Simulation summary

K2TlVSe4 in I-42m
functional: r2SCAN
r2SCAN-calculated gap in the absence of spin-orbit effects: 1.46 eV

TlBa2YF8 in I-4m2
functional: r2SCAN
r2SCAN-calculated gap in the absence of spin-orbit effects: 4.97 eV

PaOsPO in P4/nmm
functional: r2SCAN
r2SCAN-calculated gap in the absence of spin-orbit effects: 0.06 eV

Cs2BaP2O6 in R-3m
functional: r2SCAN
r2SCAN-calculated gap in the absence of spin-orbit effects: 5.26 eV